Computed values

Ca2AsBr (R-3m), (10-17) surface by r2SCAN+rVV10 => surface energy 0.57 J/m²
Rb2BaO2 (P21/c), (100) surface by DFT-r2SCAN => surface energy 0.30 J/m²
Cu2Te3 (C2/m), (111) surface by r2SCAN+rVV10 => surface energy 0.38 J/m²
orthorhombic Au₂ZnAl₂ (Pmmn), (001)-oriented surface by DFT-r2SCAN => surface energy 1.05 J/m²
orthorhombic Ag₈SiS₆ (Pna2₁), (001)-oriented surface by DFT-r2SCAN => surface energy 0.41 J/m²
8H-BaMnO3 (P63/mmc), (10-12) surface by r2SCAN+U (remark: may be polar) => surface energy 1.14 J/m²
triclinic BiNiO₃ (P-1), (001)-oriented surface by r2SCAN+U (remark: may be polar) => surface energy 0.90 J/m²
orthorhombic GdIr (Cmcm), (110)-oriented surface by DFT-r2SCAN => surface energy 1.38 J/m²
trigonal Ba₅Ta₄O₁₅ (P-3m1), (0001)-oriented surface by DFT-r2SCAN => surface energy 0.69 J/m²
monoclinic Cu₂B₂SeS₃ (C2), (101)-oriented surface by r2SCAN+rVV10 => surface energy 0.62 J/m²
tetragonal Cu₂BeSiTe₄ (I-4), (102)-oriented surface by DFT-r2SCAN (remark: may be polar) => surface energy 0.47 J/m²
Ni3Sn-type MoRh₃, (0001)-oriented surface by DFT-r2SCAN => surface energy 2.54 J/m²